formula & symmetry & functional & resistivity from phonons at 300 K (in the basal plane) [μΩ cm] & resistivity from phonons at 300 K (along c) [μΩ cm] & electron-phonon coupling constant λ & electrons' mean free path at 300 K [nm] \\
\hline
TiMo$_{2}$AlC$_{2}$ & P6$_{3}$/mmc, no. 194 & r²SCAN & 44.51 & 102.1 & 0.580 & 3.170 \\